DFT results

r2SCAN on HSE06 geometries gives scandium incorporated on the silicon sublattice complexed with vanadium incorporated on the silicon sublattice in 4H-SiC (4H polytype, charge +1, spin 1/2, on the quasi-cubic site of Si and the quasi-cubic site of Si, about C1 symmetry, nucleus: C with 4 Si at 1.90 to 1.95 Å and 1 Sc at 2.94 Å, 3.17 Å from the atom with the most spin) a net spin within the atom's Voronoi cell of 0.030 electrons.
r2SCAN on HSE06 geometries predicts that sulfur incorporated on the oxygen sublattice complexed with yttrium incorporated on the hafnium sublattice in baddeleyite-type HfO$_{2}$ (charge 0, spin 1/2, on the O site with 3 Hf at a mean 2.08 Å, about C1 symmetry, nucleus: Hf with 6 O at 2.05 to 2.24 Å and 1 S at 2.44 Å, 2.44 Å from the atom with the most spin) (remark: this charge is never the stable one) has a net spin within the atom's Voronoi cell of 0.012 electrons.
DD-PBE0 on HSE06 geometries gives a substitutional zinc impurity complexed with the chromium interstitial in diamond cubic Si (Fd$\bar{3}$m) (charge -1, spin 5/2, about C3v symmetry, nucleus: Si with 3 Si at 2.34 to 2.38 Å, 1 Zn at 2.45 Å and 1 Cr at 2.68 Å, 2.68 Å from the atom with the most spin, mean of 3 alike) a net spin within the atom's Voronoi cell of 0.063 electrons.
PBEsol on HSE06 geometries gives Os on Ti's site in tetragonal SrTiO3 (I4/mcm) (charge -1, spin 1/2, about C4h symmetry, nucleus: Ti with 6 O at 1.90 to 1.99 Å, 3.89 Å from the atom with the most spin, mean of 4 alike) (remark: some of the distortion may be the host's own) a net spin within the atom's Voronoi cell of 0.016 electrons.
r2SCAN on HSE06 geometries predicts that Li on C's site in C (Fd-3m) (charge -2, spin 1/2, about C3v symmetry, nucleus: C with 4 C at 1.49 to 1.55 Å, 1.49 Å from the atom with the most spin, mean of 3 alike) has a net spin within the atom's Voronoi cell of -0.003 electrons.
PBEsol on HSE06 geometries gives rhodium incorporated on the titanium sublattice in rutile TiO$_{2}$ (P4$_{2}$/mnm) (charge 0, spin 1/2, about C2h symmetry, nucleus: Ti with 6 O at 1.92 to 1.99 Å, 3.58 Å from the atom with the most spin, mean of 4 alike) a net spin within the atom's Voronoi cell of 0.005 electrons.
DD-PBE0 on HSE06 geometries predicts that Cu on La's site in hexagonal La2O3 (P-3m1) (charge +2, spin 1, about C1 symmetry, nucleus: La with 7 O at 2.33 to 2.78 Å, 2.78 Å from the atom with the most spin, mean of 2 alike) (remark: a lower, rearranged state exists) has a net spin within the atom's Voronoi cell of -0.004 electrons.
PBEsol on HSE06 geometries gives Ti on Ga's site in zinc-blende GaP (F-43m) (charge 0, spin 1/2, about D2 symmetry, nucleus: P with 3 Ga at 2.35 to 2.37 Å and 1 Ti at 2.42 Å, 2.42 Å from the atom with the most spin, mean of 4 alike) (remark: another electronic state than HSE06's) a net spin within the atom's Voronoi cell of 0.008 electrons.
DD-PBE0 on HSE06 geometries gives sulfur incorporated on the oxygen sublattice complexed with tin incorporated on the silicon sublattice in quartz (SiO$_{2}$) (P3$_{2}$21) (charge +3, spin 1/2, about C1 symmetry, nucleus: S with 2 O at 1.55 Å, part of the defect and with the most spin) a net spin within the atom's Voronoi cell of 0.660 electrons.
DD-PBE0 on HSE06 geometries gives zinc incorporated on the silicon sublattice in zinc-blende Si$_{0.5}$Ge$_{0.5}$ (an ordered alloy, charge -1, spin 1/2, about Cs symmetry, nucleus: Si with 4 Ge at 2.40 to 2.41 Å, 6.05 Å from the atom with the most spin, mean of 2 alike) (remark: probably depends on the cell's size) a net spin within the atom's Voronoi cell of 0.027 electrons.
DD-PBE0 on HSE06 geometries predicts that sulfur incorporated on the phosphorus sublattice complexed with a vacant phosphorus site in zinc-blende InP (charge +1, spin 1/2, about C1 symmetry, nucleus: In with 2 P at 2.63 to 2.71 Å and 2 In at 3.22 to 3.23 Å, 3.22 Å from the atom with the most spin) (remark: this charge is never the stable one) has a net spin within the atom's Voronoi cell of 0.149 electrons.
r2SCAN on HSE06 geometries gives tantalum incorporated on the hafnium sublattice complexed with yttrium incorporated on the zirconium sublattice in ordered Hf$_{0.5}$Zr$_{0.5}$O$_{2}$ (Pc) (polar orthorhombic phase, Hf and Zr in alternate (001) planes, charge +1, spin 1/2, about C1 symmetry, nucleus: Ta with 7 O at 1.92 to 2.26 Å, part of the defect, 4.84 Å from the atom with the most spin) (remark: a lower, rearranged state exists) a net spin within the atom's Voronoi cell of 0.000 electrons.
DD-PBE0 on HSE06 geometries predicts that osmium incorporated on the zirconium sublattice in monoclinic ZrO$_{2}$ (charge -3, spin 1/2, about C1 symmetry, nucleus: Zr with 7 O at 2.05 to 2.36 Å, 3.65 Å from the atom with the most spin) (remark: this charge is never the stable one) has a net spin within the atom's Voronoi cell of 0.005 electrons.